compound  space group  method  G_Hill [GPa]  polycrystalline Young's modulus (Hill) [GPa]  elastic stiffness constant C11 [GPa]  elastic stiffness constant C12 [GPa]  elastic stiffness constant C13 [GPa]  elastic stiffness constant C33 [GPa]
Al4 Ca1 Cu1 Ge2  R-3m  PET-OMat-S (machine-learned potential)  39.36  98.16  126.7  42.72  34.18  108.9